Computed values

PBEsol on r2SCAN geometries run on Al3Sc (scandium trialuminide) in Pm-3m, #221, Mg diffusion by exchange with a vacancy, on Al's site, paired with a vacancy of Al (remark: not checked against measurements) finished: binding energy of the solute–vacancy pair (positive values mean binding) = -0.05 eV
RPBE on r2SCAN geometries run on TiAl3 (titanium trialuminide) in I4/mmm, #139, In diffusion by exchange with a vacancy, on Al's site, paired with a vacancy of Al (remark: not checked against measurements) finished: binding energy of the solute–vacancy pair (positive values mean binding) = 0.18 eV
optB86b-vdW on r2SCAN geometries run on Ta2N (ditantalum nitride) in P-31m, #162, Sn diffusion by exchange with a vacancy, on Ta's site, paired with a vacancy of Ta (remark: not checked against measurements; the host rearranges differently round the pair and the lone vacancy) finished: binding energy of the solute–vacancy pair (positive values mean binding) = 0.79 eV
RPBE on r2SCAN geometries run on NiAl (nickel monoaluminide) in Pm-3m, #221, Zr diffusion by exchange with a vacancy, on Al's site, paired with a vacancy of Al (remark: not checked against measurements) finished: binding energy of the solute–vacancy pair (positive values mean binding) = 0.48 eV
PBEsol on r2SCAN geometries run on WC (tungsten carbide) in P-6m2, #187, Si diffusion by exchange with a vacancy, on C's site, paired with a vacancy of C (remark: not checked against measurements) finished: binding energy of the solute–vacancy pair (positive values mean binding) = 0.21 eV
r2SCAN meta-GGA run on RuTi in Pm-3m, #221, Al diffusion by exchange with a vacancy, on Ru's site, paired with a vacancy of Ru (remark: not checked against measurements; a structure wasn't relaxed in its final electronic state) finished: binding energy of the solute–vacancy pair (positive values mean binding) = 0.08 eV
RPBE on r2SCAN geometries run on WSi2 (tungsten disilicide) in I4/mmm, #139, Na diffusion by exchange with a vacancy, on Si's site, paired with a vacancy of Si (remark: not checked against measurements; may not be converged with the cell's size) finished: binding energy of the solute–vacancy pair (positive values mean binding) = 0.03 eV
PBEsol on r2SCAN geometries run on TaSi2 (tantalum disilicide) in P6222, #180, Pt diffusion by exchange with a vacancy, on Si's site, paired with a vacancy of Si (remark: not checked against measurements) finished: binding energy of the solute–vacancy pair (positive values mean binding) = -0.05 eV
PBEsol on r2SCAN geometries run on NiSi (nickel monosilicide) in Pnma, #62, Ga diffusion by exchange with a vacancy, on Si's site, paired with a vacancy of Si, axes b < a < c (remark: not checked against measurements) finished: binding energy of the solute–vacancy pair (positive values mean binding) = -0.06 eV
RPBE on r2SCAN geometries run on TiN (titanium mononitride) in Fm-3m, #225, Al diffusion by exchange with a vacancy, on Ti's site, paired with a vacancy of Ti (remark: not checked against measurements) finished: binding energy of the solute–vacancy pair (positive values mean binding) = 0.11 eV
PBEsol on r2SCAN geometries run on ZrN (zirconium mononitride) in Fm-3m, #225, Na diffusion by exchange with a vacancy, on Zr's site, paired with a vacancy of Zr (remark: not checked against measurements) finished: binding energy of the solute–vacancy pair (positive values mean binding) = 0.01 eV
optB86b-vdW on r2SCAN geometries run on CoSi2 (cobalt disilicide) in Fm-3m, #225, Cu diffusion by exchange with a vacancy, on Co's site, paired with a vacancy of Co (remark: not checked against measurements) finished: binding energy of the solute–vacancy pair (positive values mean binding) = -0.02 eV
r2SCAN meta-GGA run on TiC in Fm-3m, Si migration by the vacancy mechanism, on Ti's site, paired with a vacancy of Ti (remark: not checked against measurements) finished: binding energy of the solute–vacancy pair (positive values mean binding) = 0.89 eV
RPBE on r2SCAN geometries run on TiB2 (titanium diboride) in P6/mmm, #191, Ni diffusion by exchange with a vacancy, on Ti's site, paired with a vacancy of Ti (remark: not checked against measurements; may not be converged with the cell's size) finished: binding energy of the solute–vacancy pair (positive values mean binding) = 0.09 eV
r2SCAN meta-GGA run on NbN (niobium mononitride) in P-6m2, #187, W diffusion by exchange with a vacancy, on Nb's site, paired with a vacancy of Nb (remark: not checked against measurements) finished: binding energy of the solute–vacancy pair (positive values mean binding) = 0.11 eV
r2SCAN meta-GGA run on Ti2N in P42/mnm, Si migration by the vacancy mechanism, on Ti's site, paired with a vacancy of Ti (remark: not checked against measurements) finished: binding energy of the solute–vacancy pair (positive values mean binding) = 0.53 eV
RPBE on r2SCAN geometries run on TiAlN2 in I41/amd, #141, vacancy-assisted diffusion of substitutional Pt on N sites, an ordered alloy (remark: not checked against measurements) finished: binding energy of the solute–vacancy pair (positive values mean binding) = 1.11 eV
RPBE on r2SCAN geometries run on RuAl in Pm-3m, Ag migration by the vacancy mechanism, on Al's site, paired with a vacancy of Al (remark: not checked against measurements; a structure wasn't relaxed in its final electronic state; a lower, disordered structure isn't counted; the vacancy wasn't relaxed in its final electronic state) finished: binding energy of the solute–vacancy pair (positive values mean binding) = 0.49 eV
optB86b-vdW on r2SCAN geometries run on Ta2AlC in P63/mmc, #194, W diffusion by exchange with a vacancy, on Al's site, paired with a vacancy of Al (remark: not checked against measurements) finished: binding energy of the solute–vacancy pair (positive values mean binding) = 0.01 eV
optB86b-vdW on r2SCAN geometries run on Ti5Si3 (pentatitanium trisilicide) in P63/mcm, #193, Na diffusion by exchange with a vacancy, on Ti's site, paired with a vacancy of Ti (remark: not checked against measurements) finished: binding energy of the solute–vacancy pair (positive values mean binding) = 0.17 eV
optB86b-vdW on r2SCAN geometries run on MoN in Pnma, Ti migration by the vacancy mechanism, on Mo's site, paired with a vacancy of Mo, axes b < c < a (remark: not checked against measurements; the perfect host can distort, which makes this less sure) finished: binding energy of the solute–vacancy pair (positive values mean binding) = 0.10 eV
r2SCAN meta-GGA run on HfN (hafnium mononitride) in Fm-3m, #225, Ru diffusion by exchange with a vacancy, on Hf's site, paired with a vacancy of Hf (remark: not checked against measurements) finished: binding energy of the solute–vacancy pair (positive values mean binding) = -0.04 eV
optB86b-vdW on r2SCAN geometries run on TiSi2 in Fddd, Ge migration by the vacancy mechanism, on Si's site, paired with a vacancy of Si, axes a < b < c (remark: not checked against measurements) finished: binding energy of the solute–vacancy pair (positive values mean binding) = 0.14 eV
r2SCAN meta-GGA run on MoP (molybdenum phosphide) in P-6m2, #187, Co diffusion by exchange with a vacancy, on P's site, paired with a vacancy of P (remark: not checked against measurements) finished: binding energy of the solute–vacancy pair (positive values mean binding) = 0.01 eV
r2SCAN meta-GGA run on W2C (tungsten semicarbide) in P-31m, #162, Ru diffusion by exchange with a vacancy, on W's site, paired with a vacancy of W (remark: not checked against measurements) finished: binding energy of the solute–vacancy pair (positive values mean binding) = 0.42 eV
optB86b-vdW on r2SCAN geometries run on TiTaN2 in I41/amd, Ru migration by the vacancy mechanism, an ordered alloy, on N's site, paired with a vacancy of N (remark: not checked against measurements) finished: binding energy of the solute–vacancy pair (positive values mean binding) = 0.69 eV
PBEsol on r2SCAN geometries run on MoSi2 (molybdenum disilicide) in I4/mmm, #139, Ta diffusion by exchange with a vacancy, on Mo's site, paired with a vacancy of Mo (remark: not checked against measurements; may not be converged with the cell's size; a structure wasn't relaxed in its final electronic state) finished: binding energy of the solute–vacancy pair (positive values mean binding) = 0.04 eV
r2SCAN meta-GGA run on VN (vanadium mononitride) in P-6m2, #187, Ru diffusion by exchange with a vacancy, on V's site, paired with a vacancy of V (remark: not checked against measurements) finished: binding energy of the solute–vacancy pair (positive values mean binding) = 0.57 eV
optB86b-vdW on r2SCAN geometries run on TaN (tantalum mononitride) in P-6m2, #187, Cu diffusion by exchange with a vacancy, on Ta's site, paired with a vacancy of Ta (remark: not checked against measurements) finished: binding energy of the solute–vacancy pair (positive values mean binding) = 0.59 eV
RPBE on r2SCAN geometries run on Mo2N (dimolybdenum nitride) in I41/amd, #141, W diffusion by exchange with a vacancy, on Mo's site, paired with a vacancy of Mo (remark: not checked against measurements; the host's order may not be its lowest; the perfect host can distort, which makes this less sure; the ideal crystal is unstable in this method; may not be converged with the cell's size) finished: binding energy of the solute–vacancy pair (positive values mean binding) = -0.28 eV
RPBE on r2SCAN geometries run on CuAl2 (copper dialuminide) in I4/mcm, #140, Hf diffusion by exchange with a vacancy, on Al's site, paired with a vacancy of Al (remark: not checked against measurements) finished: binding energy of the solute–vacancy pair (positive values mean binding) = 0.98 eV
optB86b-vdW on r2SCAN geometries run on NbC in Fm-3m, Cu migration by the vacancy mechanism, on Nb's site, paired with a vacancy of Nb (remark: not checked against measurements) finished: binding energy of the solute–vacancy pair (positive values mean binding) = -0.04 eV